Computed values

Rb2Hg2PdBr2Cl6 (C2/m) by r²SCAN+rVV10 -> principal EFG component V_zz at the Hg site -48.6 ×10²¹ V/m², Hg quadrupolar asymmetry parameter η_Q 0.25
CoAlIrO6 (P-31c, No. 163) by r²SCAN+U -> Co quadrupolar asymmetry parameter η_Q 0.53
double perovskite La2NiRuO6 by r²SCAN+U -> single-axis rms displacement u_rms (La, 298 K) 0.077 Å, single-axis rms displacement u_rms (Ni, 298 K) 0.067 Å, single-axis rms displacement u_rms (Ru, 298 K) 0.058 Å, single-axis rms displacement u_rms (O, 298 K) 0.087 Å
LaTeF (P63/mmc, No. 194) by HSE06+SOC -> σ/τ at zero doping and T = 600 K 5e-06 ×10¹⁸ per Ω m s
strontium titanate (P4mm, No. 99), Ti-on-Sr antisite defect (TiSr), optimal growth conditions for forming the defect by r²SCAN with HSE06 band edges (remark: further charges may be stable; By its imaginary polar vibration the perfect crystal would distort at 0 K, and these numbers are for the undistorted form) -> midgap formation energy -1.24 eV
BaIn2PaCl8 (Pmmm, No. 47) by r²SCAN+rVV10 -> average Bader volume of Ba 26.6 Å^3, average Bader volume of In 28.9 Å^3, average Bader volume of Pa 19.6 Å^3, average Bader volume of Cl 30.4 Å^3
ordered Hg0.5Cd0.5Te (Pmn21, No. 31), Mn substitutional on Cd (MnCd), optimal growth conditions for forming the defect by r²SCAN+rVV10 with HSE06 band edges -> formation energy in the 0 charge state with the Fermi level at the valence band maximum 0.06 eV
Y3IrZn3 (C2/m, No. 12), recoil-free γ-ray resonance absorption by iridium-193 by DFT (r2SCAN) -> Mössbauer quadrupole splitting of iridium -3.59 mm/s, principal EFG component V_zz at the Ir site -23.3 ×10²¹ V/m², Ir quadrupolar asymmetry parameter η_Q 0.03
WMo2Te2Se4 (P3m1) by r²SCAN+SOC (remark: The undoped crystal's own electrons and holes change the coefficient by 10 μV/K or more up to 10¹⁹ per cm³ at 600 K and up to 10²⁰ at 900 K, and the second set's often at heavier doping and lower temperature too. Those values, of which some even have their sign reversed, hang on the gap, and on giving electrons and holes the same relaxation time. r2SCAN usually makes a gap too narrow. HSE06 gives these bands a gap of 0.69 eV) -> Seebeck coefficient S_c of the undoped material at 600 K -927 uV/K, Seebeck coefficient S_c of the undoped material at 900 K -664 uV/K
ThOs4As12 (Im-3, No. 204), at a temperature of 600 K by DFT (r2SCAN) -> Λ_median of heat-carrying phonons 15 nm, median speed of heat-carrying phonons 2.6 km/s, median τ of heat-carrying phonons 6.0 ps
alpha-vanadium pentoxide (Pmmn, No. 59), N substitutional on O (N_O), 4e (0.25, 0.1, 0.49), under optimal growth conditions for forming this defect by r²SCAN+rVV10 with HSE06 band edges -> formation energy in the +2 charge state with the Fermi level at the valence band maximum 0.01 eV
La2NiIrGe4 (Amm2) by DFT (r2SCAN) -> principal EFG component V_zz at the Ir site -4.57 ×10²¹ V/m², Ir quadrupolar asymmetry parameter η_Q 0.83
monoclinic lanthanum vanadate, vanadium-on-La antisite defect, optimal growth conditions for forming the defect by r²SCAN with HSE06 band edges -> formation energy in the +3 charge state with the Fermi level at the valence band maximum -3.47 eV, formation energy in the +2 charge state with the Fermi level at the valence band maximum -3.02 eV, formation energy in the +1 charge state with the Fermi level at the valence band maximum -0.46 eV, formation energy in the 0 charge state with the Fermi level at the valence band maximum 2.12 eV, formation energy in the -1 charge state with the Fermi level at the valence band maximum 5.64 eV, formation energy in the -2 charge state with the Fermi level at the valence band maximum 10.64 eV
Ni4AuN (C2/c, No. 15), recoil-free γ-ray resonance absorption by gold-197 by DFT (r2SCAN) -> Mössbauer quadrupole splitting of gold 0.58 mm/s, principal EFG component V_zz at the Au site 5.43 ×10²¹ V/m², Au quadrupolar asymmetry parameter η_Q 0.10
Ba3Mn2TaO9 (C2/m, No. 12) by r²SCAN+U shifted to the HSE06 gap -> refractive index at 589 nm 2.82
BaGaIrO6 (P312, No. 149) by DFT (r2SCAN) -> principal EFG component V_zz at the Ir site -25.2 ×10²¹ V/m², Ir quadrupolar asymmetry parameter η_Q 0.18, magnitude of the Ir quadrupole coupling constant 497 MHz, highest nuclear quadrupole resonance frequency of iridium 250 MHz
ordered In0.5Al0.5O (R-3m, No. 166) by DFT (r2SCAN) -> magnitude of the Al quadrupole coupling constant 4.47 MHz, highest nuclear quadrupole resonance frequency of aluminum 1.34 MHz
Fm-3m Ca(110) on P3121 GeO2(10-10) by r²SCAN+rVV10 -> shortest interatomic distance across the interface 2.21 Å, interface dipole potential -1.40 eV
Ba8IrAg2Au (P2/m) by DFT (r2SCAN) -> principal EFG component V_zz at the Ir site -3.10 ×10²¹ V/m², Ir quadrupolar asymmetry parameter η_Q 0.02, magnitude of the Ir quadrupole coupling constant 61.1 MHz, highest nuclear quadrupole resonance frequency of iridium 30.6 MHz
CoAlO3 (R-3, No. 148) by r²SCAN+U -> e⁻ polaron eff. mass 3.9 m₀
amorphous Al0.6Sr0.4O1.3 gate dielectric on InAs by DFT (r2SCAN) (remark: a learned potential made the glass; this method failed its lab check) -> dielectric film density 3.455 g/cc, high-frequency dielectric constant of the insulator 2.726
anatase TiO2 (I41/amd), Nb on Ti's site, in the growth that favours it most by r²SCAN with HSE06 band edges (remark: further charges may be stable) -> midgap formation energy -1.62 eV
zinc orthostannate (Cmmm, No. 65), Sb substitutional on Sn (SbSn), optimal growth conditions for forming the defect by r²SCAN with HSE06 band edges (remark: further charges may be stable) -> midgap formation energy -1.06 eV
I41/a BaWO4(001) on P-43m Cu3TaS4(100) by r²SCAN+rVV10 -> W_sep 0.48 J/m^2, interface dipole potential -1.51 eV